Computed values

Q: What does r2SCAN+rVV10//rev-vdW-DF2 give for the reaction Al(C2H5)(dmap)* → Al(dmap)* + C2H5* on Al/Cu-terminated θ-CuAl2(101) (dmap: 1-dimethylamino-2-propoxide) (remark: the same calculation in rev-vdW-DF2 missed its lab check)?
A: The activation energy (Ea) relative to the adsorbed reactant state is 1.01 eV.

Q: What does RPBE//rev-vdW-DF2 give for the dissociation of adsorbed HCOOH into adsorbed COOH and H on CO-precovered Ir(111) (3.9 CO per nm²) (1.03 nm² cell) (remark: the reactant is unbound in this method, so this means little)?
A: The activation energy (Ea) relative to the adsorbed reactant state is 0.89 eV.

Q: What does r2SCAN+rVV10//rev-vdW-DF2 give for H2O2* → 2 OH* on Cl-precovered Rh(111) (6.0 Cl/nm²) (1.01 nm² cell) (remark: the same calculation in rev-vdW-DF2 missed its lab check on clean surfaces' barriers; an adsorbed state may be short-lived; the saddle has no imaginary mode on a rigid slab; the saddle is mainly another motion than the bond's breaking; the slab's lower magnetic state isn't used)?
A: The activation energy (Ea) relative to the adsorbed reactant state is 0.09 eV.

Task: estimate the RPBE//rev-vdW-DF2 result for Si2Cl6* dissociation into SiCl2SiCl3* and Cl* on Si-terminated Mo3Si(110) with 5.2 preadsorbed I atoms per nm² (1.35 nm² cell) (remark: a lower path may have been missed; only an estimate, as no saddle converged; the reactant is unbound in this method, so this means little).
Answer: activation energy (Ea) relative to the adsorbed reactant state 1.79 eV

Q: What does RPBE//rev-vdW-DF2 give for SiI3N(C(CH3)(NCH(CH3)2))(CH(CH3)2)* → SiI2N(C(CH3)(NCH(CH3)2))(CH(CH3)2)* + I* on the Co/Si-terminated CoSi2(110) surface (remark: a lower, chelated state may have been missed; further bonds break past the saddle; the reactant is unbound in this method, so this means little)?
A: The activation energy (Ea) relative to the adsorbed reactant state is 0.32 eV.

Task: estimate the rev-vdW-DF2 result for the reaction Hf(cyclo[C(CH2)CHCHCHCH])* → Hf* + cyclo[C(CH2)CHCHCHCH]* on Hf/N-terminated HfN(100) (remark: this method missed its lab check; DFT didn't follow the whole path).
Answer: activation energy (Ea) relative to the adsorbed reactant state 1.75 eV

Q: What does rev-vdW-DF2 give for the reaction CoCp(CO)2* → Co(CO)2* + (Cp)* on Co/Si-terminated CoSi(100) precovered with 5.1 CH3 per nm² (1.56 nm² cell) (remark: this method missed its lab check on clean surfaces' barriers; DFT didn't follow the whole path)?
A: The activation energy (Ea) relative to the adsorbed reactant state is 1.23 eV and the transition-state energy referenced to the vapor-phase reactant is -0.53 eV.

Task: estimate the rev-vdW-DF2 result for HCOOH* dissociation into HCO* and OH* on Br-precovered Mo(321) (6.3 Br/nm²) (1.11 nm² cell) (remark: this method missed its lab check on clean surfaces' barriers).
Answer: activation energy (Ea) relative to the adsorbed reactant state 0.23 eV, activation barrier for the back reaction starting from separately adsorbed products 1.80 eV and ETS(covered) − ETS(clean), both relative to the gas phase 0.85 eV

Q: What does rev-vdW-DF2 give for the reaction CH3C(CH3)NCCH2* → CH3CCH3* + CH2CN* on Al/Cu-terminated η2-CuAl(001) (axes b < c < a) (remark: this method missed its lab check)?
A: The activation energy (Ea) relative to the adsorbed reactant state is 1.13 eV.

Task: estimate the RPBE//rev-vdW-DF2 result for WOF4* dissociation into WF4* and O* on the Si-terminated (112) surface of tetragonal WSi2 with 5.6 preadsorbed I atoms per nm² (1.24 nm² cell) (remark: the surface itself rearranges; the layer has a lower arrangement that the search missed; the layer rearranges into a higher form than its reference, and a lower one may exist; may include a further rebuilding of the surface; DFT didn't follow the whole path; the reactant is unbound in this method, so this means little).
Answer: activation energy (Ea) relative to the adsorbed reactant state 3.87 eV

Task: estimate the RPBE//rev-vdW-DF2 result for (CH3)2NNH2* → CH3N(CH2)NH2* + H* on acac-precovered Ru(0001) (2.5 acac/nm²) (1.59 nm² cell, acac: acetylacetonate).
Answer: activation energy (Ea) relative to the adsorbed reactant state 0.74 eV

Q: What does r2SCAN+rVV10//rev-vdW-DF2 give for the reaction Ni(tmeda)Cl2* → Ni(CH3N(CH2)CH2CH2N(CH3)CH3)Cl2* + H* on Ni/Si-terminated NiSi(111) precovered with 3.9 I per nm² (1.54 nm² cell, tmeda: tetramethylethylenediamine) (remark: the same calculation in rev-vdW-DF2 missed its lab check on clean surfaces' barriers; the barrier may be too high, as the path starts above the reactants' lowest state; the barrier may be too low, as DFT didn't follow the whole path; may be bound too weakly, as this method favours another spin)?
A: The activation energy (Ea) relative to the adsorbed reactant state is 2.06 eV.

Q: What does optB88-vdW//rev-vdW-DF2 give for SiH3N(CH3)2(ads) → SiH2N(CH3)2(ads) + H(ads) on Si-terminated tetragonal MoSi2(112), C6H6-precovered at 1.8 nm⁻² (1.65 nm² cell) (remark: the same calculation in rev-vdW-DF2 missed its lab check on clean surfaces' barriers; an adsorbed state may be short-lived; the barrier may be too high, as the path starts above the reactants' lowest state)?
A: The activation energy (Ea) relative to the adsorbed reactant state is 0.71 eV.

Q: What does optB88-vdW//rev-vdW-DF2 give for the dissociation of adsorbed CH2NC(CH3)NCH into adsorbed CHNC(CH3)NCH and H on the Al/Ru-terminated RuAl(110) surface (remark: the same calculation in rev-vdW-DF2 missed its lab check)?
A: The activation energy (Ea) relative to the adsorbed reactant state is 0.33 eV.

Task: estimate the optB88-vdW//rev-vdW-DF2 result for SiH3N(CH3)2* → N(CH3)2* + SiH3* on silicon-terminated C54-TiSi2(111) with 8.8 preadsorbed Si atoms/nm² (1.36 nm² cell) (remark: the same calculation in rev-vdW-DF2 missed its lab check on clean surfaces' barriers).
Answer: activation energy (Ea) relative to the adsorbed reactant state 0.62 eV, activation barrier for the back reaction starting from separately adsorbed products 0.83 eV and transition-state energy referenced to the vapor-phase reactant -0.28 eV

Q: What does rev-vdW-DF2 give for the reaction AlCl3* → AlCl2* + Cl* on Al/Sc-terminated Al3Sc(111) precovered with 5.2 I per nm² (1.16 nm² cell) (remark: this method missed its lab check on clean surfaces' barriers; the saddle has no imaginary mode on a rigid slab; the layer rearranges into a higher form than its reference, and a lower one may exist)?
A: The activation energy (Ea) relative to the adsorbed reactant state is 0.34 eV.

Task: estimate the r2SCAN+rVV10//rev-vdW-DF2 result for the reaction Al(dmap)Cl* → AlCl* + dmap* on Al-terminated NiAl(100) (dmap: 1-dimethylamino-2-propoxide) (remark: the same calculation in rev-vdW-DF2 missed its lab check; DFT didn't follow the whole path).
Answer: activation energy (Ea) relative to the adsorbed reactant state 0.93 eV